{"formula": "Co3Mo3Nb", "sg": "P-6m2, no. 187", "case": "-2.25% strain along the [11-20] axis, no transverse cell relaxation", "xc": "PET-OMat-S (machine-learned potential)", "E_strain [meV/atom]": 8.797, "σ (uniaxial, tension positive) [GPa]": -9.478}
{"formula": "HfRhP", "sg": "Pnma", "case": "+3% biaxial strain in the (001) plane", "xc": "r2SCAN", "remark": "doubtful", "electronic density of states near the Fermi level (within about 0.4 eV) [states/eV per atom]": 0.207}
{"formula": "Ru6Ag6CuNi3", "sg": "Fmm2", "case": "+2.25% shear strain between [001] and [100]", "xc": "r2SCAN", "electronic density of states near the Fermi level (within about 0.4 eV) [states/eV per atom]": 0.971, "E_strain [meV/atom]": 1.184, "τ [GPa]": 1.178}
{"formula": "PbPd2", "sg": "P63/mmc, no. 194", "case": "(0001) in-plane biaxial strain of -2%", "xc": "SevenNet-l3i5 (machine-learned potential)", "E_strain [meV/atom]": 10.04, "half-trace of the in-plane stress tensor (compression negative) [GPa]": -4.546}
{"formula": "Hg3BeS4", "sg": "P-43m, no. 215", "xc": "r2SCAN", "average volume per atom [Å3/atom]": 22.6}
{"formula": "IrNbSr2O6", "sg": "Fm-3m, no. 225", "xc": "HSE06", "computed VBM–CBM gap [eV]": 3.15}
{"formula": "MgFeMnV", "sg": "P42/mmc, no. 131", "xc": "r2SCAN", "remark": "doubtful", "magnetization M [μ_B/atom]": 0.90}
{"formula": "Mg4SSe3", "sg": "Amm2", "case": "+3.6% biaxial strain in the (001) plane, other dimensions held", "xc": "HSE06", "computed smallest direct gap [eV]": 3.304, "directionally averaged hole effective mass (harmonic mean) [mₑ]": 0.660, "E_strain [meV/atom]": 21.00, "half-trace of the in-plane stress tensor (compression negative) [GPa]": 3.469}